First-principles data

Cu2AuSbSe4 (space group I-42m) was studied in LAK, where its N(E) within ~0.4 eV of EF equals 0.261 states/eV per atom.
Within DFT-PBEsol, vanadium monoselenide (space group P63/mmc) (biaxial ε∥ = -1.6%, (0001) plane) (remark: not the ground state; without LO-TO splitting) is found to have a top zone-centre optical mode of 258 cm-1.
Within DFT-PBEsol, ScHf2Pt3 (space group P4/mmm) (remark: without LO-TO splitting) is found to have a top zone-centre optical mode of 221 cm-1.
Sr3GaPO3 (space group P63/mmc) was studied in SevenNet-0 (machine-learned potential), where its V/N equals 22.6 Å³ per atom.
Within DFT (LDA), Zn2InGa3O8 (space group R-3m) is found to have a ΔHf of -2.02 eV atom⁻¹.
TiIrRhGa (space group I-4m2) was studied in PBEsol+DMFT, where its highest long-lived on-site d-electron moment in the paramagnetic (PM) phase equals 0.048 μ_B, its highest instantaneous on-site magnetic moment of the d electrons equals 1.510 μ_B and its m*/m_band equals 1.084.
Within r²SCAN+rVV10, SnPS3 (space group R-3) (-1% uniaxial deformation along [11-20]) (remark: without LO-TO splitting) is found to have a top zone-centre optical mode of 561 cm-1.
Pt2Cu5Ni (space group I4/mmm) (biaxial ε∥ = +2%, (100) plane) was studied in BEEF-vdW, where its strain energy equals 7.563 meV per atom and its average in-plane stress (tensile positive) equals 4.768 GPa.